When a surface O atom (bonded to 2 Ti, and to Zn of the adsorbate; level with the adsorbate-free surface's top heavy atom; one of 2 alike) beside the adsorbed product of the step ZnEt2 → ZnEt* + Et* on bare rutile TiO2(110) (coverage 0.87 per nm²) is calculated with r2SCAN+rVV10 (remark: the product may have lower forms), the shortest O-Ti bond distance is 1.85 Å, the maximum bond distance r_max(O–Ti) is 1.93 Å and the O–Zn(ads) bond length is 2.16 Å.